amorphous GaZnO_x (Ga/Zn = 1/5), Zn atom (bonded to 4 O; 3.45 Å from the defect) at interstitial H (charge +1; as a hydroxyl; nearest metals Zn at 2.4 Å, Zn at 2.5 Å, Zn at 2.6 Å, Zn at 2.8 Å and Zn at 2.8 Å) by LAK on r²SCAN geometries (remark: such values missed their lab check; a learned potential made the glass) → electric quadrupole interaction constant C_Q(⁶⁷Zn) 36.5 MHz